Computed values

Compound; System; Method; Remark; Result
oxidation of the Si-Si bond in the silicon cluster model SiF3-SiH2OH by H2O2 in aqueous solution; 3 additional explicit water molecules, 1 M etchant, stepwise oxidation; ωB97M-V/C-PCM//B3LYP-D4; this method missed its lab check; "Gibbs energy of the reactant complex relative to the separated reactants (25 °C) 18.1 kJ/mol; Gibbs energy of the first transition state relative to the separated reactants (Si-O forms, 25 °C) 32.5 kJ/mol; Gibbs energy of the first intermediate relative to the separated reactants (adduct, 25 °C) 31.7 kJ/mol; Gibbs energy of the second intermediate relative to the separated reactants (adduct, 25 °C) 29.9 kJ/mol; Gibbs energy of the third transition state relative to the separated reactants (2 Si-O bonds form, Si-Si breaks, O-O breaks and H transfer, 25 °C) 55.3 kJ/mol; Gibbs energy of the product complex relative to the separated reactants (25 °C) -556.6 kJ/mol"
Si–C bond oxidation by H2O2 in aqueous solution for the Si(OH)2F-CH3 cluster model of low-k organosilicate glass; 3 additional explicit water molecules, 1 M etchant, stepwise oxidation; ωB97M-V/SMD//B3LYP-D4; this method missed its lab check; "Gibbs energy of the reactant complex relative to the separated reactants (25 °C) 20.0 kJ/mol; Gibbs energy of the intermediate relative to the separated reactants (adduct, 25 °C) 79.7 kJ/mol; Gibbs energy of the product complex relative to the separated reactants (25 °C) -313.9 kJ/mol"
aqueous Si-N scission of Si(NHSiH3)(NH2)2-NH2 (SiN cluster model) by 2 HF; 3 more waters included explicitly, 1 mol dm⁻³ etchant with its components already associated, proceeds associatively; r2SCAN-D4/SMD//B3LYP-D4; this method missed its lab check; "Gibbs energy of the reactant complex relative to the separated reactants (25 °C) -19.6 kJ/mol; Gibbs energy of the first transition state relative to the separated reactants (Si-F forms, 25 °C) -0.3 kJ/mol; Gibbs energy of the first intermediate relative to the separated reactants (adduct, 25 °C) -60.1 kJ/mol; Gibbs energy of the second intermediate relative to the separated reactants (adduct, 25 °C) -60.4 kJ/mol; Gibbs energy of the second transition state relative to the separated reactants (2 H transfers, 25 °C) -59.4 kJ/mol; Gibbs energy of the third intermediate relative to the separated reactants (adduct, 25 °C) -83.5 kJ/mol"
aqueous-phase scission of the zirconium–oxygen bond in Zr(OH)3-OZr(OH)3 (a molecular model for ZrO2) by the H2PO4⁻ ion; 3 additional explicit water molecules, 1 M etchant, pathway in which the metal first binds the incoming group; PBE0-D3(BJ)/SMD//B3LYP-D4; "this method missed its lab check; includes the metal's uptake of water; the metal may hold too few waters; forms with a further bridge, which can be much lower, were left out"; "Gibbs energy of the reactant complex relative to the separated reactants (25 °C) -57.6 kJ/mol; Gibbs energy of the first transition state relative to the separated reactants (Zr-O forms and H transfer, 25 °C) -51.7 kJ/mol; Gibbs energy of the second intermediate relative to the separated reactants (with the bond whole and a new group other than water on the metal, 25 °C) -65.2 kJ/mol; Gibbs energy of the third transition state relative to the separated reactants (Zr-O breaks, 25 °C) -50.2 kJ/mol; Gibbs energy of the product complex relative to the separated reactants (25 °C) -77.9 kJ/mol"
acid hydrolysis of the Si–C bond in the low-k organosilicate cluster model Si(OH)3-CH3 by aqueous H3O⁺; 1 further explicit water, etchant at 1 mol/L, dissociative path; ωB97M-V/C-PCM//B3LYP-D4; "this method missed its lab check; with so few waters the separated reactants lie too high, so the etchant seems too reactive"; "Gibbs energy of the reactant complex relative to the separated reactants (25 °C) 11.6 kJ/mol; Gibbs energy of the first transition state relative to the separated reactants (Si-C breaks and H transfer, 25 °C) 151.0 kJ/mol; Gibbs energy of the first intermediate relative to the separated reactants (with the bond broken and nothing in its place, 25 °C) 114.1 kJ/mol; Gibbs energy of the second intermediate relative to the separated reactants (with the bond broken and nothing in its place, 25 °C) 126.3 kJ/mol; Gibbs energy of the product complex relative to the separated reactants (25 °C) -43.8 kJ/mol"
Si-C bond rupture in the SiF3-CH2NH2 model cluster by HF(aq), representing a pristine or plasma-processed low-k film; plus 3 explicit H2O, etchant conc. 1 M, proceeding associatively; PBE0-D3(BJ)/SMD//B3LYP-D4; this method missed its lab check; "Gibbs energy of the reactant complex relative to the separated reactants (25 °C) -5.8 kJ/mol; Gibbs energy of the first transition state relative to the separated reactants (Si-O forms and H transfer, 25 °C) 13.9 kJ/mol; Gibbs energy of the first intermediate relative to the separated reactants (adduct, 25 °C) -50.3 kJ/mol; Gibbs energy of the second transition state relative to the separated reactants (Si-F forms and 3 H transfers, 25 °C) -3.5 kJ/mol; Gibbs energy of the second intermediate relative to the separated reactants (adduct, 25 °C) -46.4 kJ/mol; Gibbs energy of the third transition state relative to the separated reactants (Si-C breaks and H transfer, 25 °C) 50.3 kJ/mol"
the aqueous cleavage of the Si-Si bond of Si(OH)3-Si(SiH3)(GeH3)2 (a cluster model of SiGe) by HF; 3 further explicit waters, etchant at 1 mol/L, associative path; ωB97M-V/SMD//B3LYP-D4; this method missed its lab check; "Gibbs energy of the reactant complex relative to the separated reactants (25 °C) 14.7 kJ/mol; Gibbs energy of the first transition state relative to the separated reactants (Si-F forms and H transfer, 25 °C) 52.0 kJ/mol; Gibbs energy of the first intermediate relative to the separated reactants (adduct, 25 °C) 39.4 kJ/mol; Gibbs energy of the second transition state relative to the separated reactants (Si-Si breaks, 25 °C) 54.5 kJ/mol; Gibbs energy of the second intermediate relative to the separated reactants (with the bond broken and a new group on the center, 25 °C) 36.5 kJ/mol; Gibbs energy of the product complex relative to the separated reactants (25 °C) -100.4 kJ/mol"
rupture of the Si–N linkage of Si(CH2SiH3)(OH)2-NHSiH3 (a molecular model of SiCN) on attack by HF together with H3PO4 in water; 3 more waters included explicitly, 1 mol dm⁻³ etchant with its components already associated, proceeds associatively; r2SCAN-D4/SMD//B3LYP-D4; this method missed its lab check; "Gibbs energy of the reactant complex relative to the separated reactants (25 °C) 16.2 kJ/mol; Gibbs energy of the first transition state relative to the separated reactants (Si-F forms and H transfer, 25 °C) 38.8 kJ/mol; Gibbs energy of the intermediate relative to the separated reactants (adduct, 25 °C) -11.1 kJ/mol; Gibbs energy of the second transition state relative to the separated reactants (Si-N breaks, 25 °C) -4.6 kJ/mol; Gibbs energy of the product complex relative to the separated reactants (25 °C) -63.9 kJ/mol"
the aqueous cleavage of the Si-N bond of SiF3-N(CH3)2 (a cluster model of SiCN) by HF; 3 further explicit waters, etchant at 1 mol/L, associative path; r2SCAN-D4/SMD//B3LYP-D4; this method missed its lab check; "Gibbs energy of the reactant complex relative to the separated reactants (25 °C) 26.4 kJ/mol; Gibbs energy of the first transition state relative to the separated reactants (Si-F forms and H transfer, 25 °C) 41.2 kJ/mol; Gibbs energy of the first intermediate relative to the separated reactants (adduct, 25 °C) 5.7 kJ/mol; Gibbs energy of the second intermediate relative to the separated reactants (adduct, 25 °C) -66.4 kJ/mol; Gibbs energy of the third transition state relative to the separated reactants (Si-O forms, 25 °C) -52.4 kJ/mol; Gibbs energy of the third intermediate relative to the separated reactants (adduct, 25 °C) -86.7 kJ/mol"
the aqueous cleavage of the Si-O bond of Si(CH3)2(OH)-OSi(OH)3 (a cluster model of a low-k organosilicate) by OH⁻ with N(CH3)4⁺; 3 further explicit waters, etchant at 1 mol/L, its parts already together, associative path; PBE0-D3(BJ)/SMD//B3LYP-D4; this method missed its lab check; "Gibbs energy of the reactant complex relative to the separated reactants (25 °C) -37.5 kJ/mol; Gibbs energy of the first transition state relative to the separated reactants (Si-O forms and H transfer, 25 °C) 45.1 kJ/mol; Gibbs energy of the intermediate relative to the separated reactants (adduct, 25 °C) 33.3 kJ/mol; Gibbs energy of the second transition state relative to the separated reactants (Si-O breaks, 25 °C) 54.5 kJ/mol; Gibbs energy of the product complex relative to the separated reactants (25 °C) -17.6 kJ/mol"
the aqueous cleavage of the Sn-O bond of Sn(CH3)(OH)2-OSn(OH)2CH3 (a cluster model of a tin-oxo resist) by H3PO4; 3 further explicit waters, etchant at 1 mol/L, a path on which the metal first binds the new group; ωB97M-V/C-PCM//B3LYP-D4; "this method missed its lab check; includes the metal's uptake of water; the metal may hold too few waters; forms with a further bridge, which can be much lower, were left out"; "Gibbs energy of the reactant complex relative to the separated reactants (25 °C) -48.0 kJ/mol; Gibbs energy of the first transition state relative to the separated reactants (Sn-O forms, 25 °C) -27.6 kJ/mol; Gibbs energy of the intermediate relative to the separated reactants (with the bond whole and a new group other than water on the metal, 25 °C) -50.7 kJ/mol; Gibbs energy of the product complex relative to the separated reactants (25 °C) -58.2 kJ/mol"
aqueous-phase oxidation of Si(GeH3)3-GeH3 at its Si-Ge bond by a peracetic acid/HF mixture (SiGe cluster model); 3 extra waters included explicitly, relative to the preassociated etchant at 1 M, single-step oxidation path; PBE0-D3(BJ)/SMD//B3LYP-D4; this method missed its lab check; "Gibbs energy of the reactant complex relative to the separated reactants (25 °C) 19.1 kJ/mol; Gibbs energy of the transition state relative to the separated reactants (Si-O forms, Ge-O forms, Si-Ge breaks, O-O breaks and 3 H transfers, 25 °C) 117.1 kJ/mol; Gibbs energy of the product complex relative to the separated reactants (25 °C) -368.3 kJ/mol"